Calculated properties

crystal, space group, case, method, remark, result, experimental value
Y3NbO7, "P1, No. 1", -, r2SCAN, -, shear modulus μ 73 GPa; tensile modulus 190 GPa, Y3NbO7 (Fm-3m): Young's modulus = 236 GPa
Li2TlMgSbSe4, "R3m, No. 160", -, r2SCAN+rVV10, -, D_calc 5.24 g/cm^3; formation energy with respect to competing phases 38 meV per atom; E_coh 3.27 eV per atom, -
CaCu2O4, "Ccce, No. 68", -, HSE06, -, calculated E_g^dir 2.71 eV, -
CsIn2SbSe2, P-4m2, -, r2SCAN+rVV10, -, magnetization M 0.00 Bohr magnetons per atom, -
Ba3Al4O9, "P6_322, No. 182", beryllium-for-aluminum substitution, "the study of a defect (r2SCAN, against HSE06's band edges, with one trapped carrier's self-interaction removed)", -, mid-gap defect formation energy in the most favourable chemical-potential limit 0.38 eV, -
Ti4N5, "I4/m, No. 87", -, r2SCAN, -, magnetization M 0.00 Bohr magnetons per atom, -
ordered K2W1.5Mo1.5O10, "P2_1, No. 4", -, r2SCAN+U+rVV10, -, bulk modulus 36 GPa, -
(010)-oriented Pb3Zr2TiO12 surface, "P2/c, No. 13", -, band alignment in G0W0 (on r2SCAN's bands), about 0.3 eV more on a face of like energy, "G0W0 ionization potential 8.13 eV; E_vac − E_CBM (G0W0, most stable face) 4.84 eV", -